Ni₃Cu [Pmmm, no. 47] / r²SCAN / elastic stiffness constant C11 344 GPa / elastic stiffness constant C12 175 GPa / elastic stiffness constant C13 99.4 GPa / elastic stiffness constant C22 259 GPa / elastic stiffness constant C23 168 GPa / elastic stiffness constant C33 338 GPa
CrNb2O6 [C2/c] / r2SCAN+U / elastic stiffness constant C44 62.6 GPa / elastic stiffness constant C55 65.5 GPa / elastic stiffness constant C66 6.3 GPa / elastic stiffness constant C15 7.1 GPa / elastic stiffness constant C25 -8.3 GPa / elastic stiffness constant C35 15.3 GPa
CH3KN2O [Pbca] / r2SCAN+rVV10 / elastic stiffness constant C11 34.2 GPa / elastic stiffness constant C12 17.7 GPa / elastic stiffness constant C13 23.5 GPa / elastic stiffness constant C22 33.3 GPa / elastic stiffness constant C23 18.9 GPa / elastic stiffness constant C33 43.0 GPa
Ba₂SrAl₂P₄ [C2/m, no. 12] / r2SCAN+rVV10 / elastic stiffness constant C46 1.3 GPa
SrCuNiF₆ [C2, no. 5] / r2SCAN+U / elastic stiffness constant C44 38.2 GPa / elastic stiffness constant C55 37.9 GPa / elastic stiffness constant C66 16.2 GPa / elastic stiffness constant C15 11.4 GPa / elastic stiffness constant C25 -15.2 GPa / elastic stiffness constant C35 1.8 GPa
YSeF [P21/m] / r²SCAN / elastic stiffness constant C44 38.0 GPa / elastic stiffness constant C55 39.8 GPa / elastic stiffness constant C66 17.6 GPa / elastic stiffness constant C15 8.0 GPa / elastic stiffness constant C25 2.7 GPa / elastic stiffness constant C35 -4.2 GPa
BaPd₂Sn₂ [C2/m, no. 12] / r²SCAN (remark: elastically unstable) / elastic stiffness constant C46 13.9 GPa
TaIrSe₄ [Pmn2₁, no. 31] / r2SCAN+rVV10 / elastic stiffness constant C11 167 GPa / elastic stiffness constant C12 38.3 GPa / elastic stiffness constant C13 17.8 GPa / elastic stiffness constant C22 153 GPa / elastic stiffness constant C23 14.2 GPa / elastic stiffness constant C33 39.8 GPa